Within RPBE//rev-vdW-DF2, the reaction Ru(CH3NC(CH3)NCH2)* → Ru* + CH3NC(CH3)NCH2* on Ru(0001) is found to have a reaction barrier measured from the adsorbed reactant of 0.81 eV.
Within rev-vdW-DF2, the decomposition of surface-bound AlF₂ to surface-bound AlF and fluorine adatom on Mo(111) (remark: this method missed its lab check) is found to have a reaction barrier measured from the adsorbed reactant of 0.70 eV.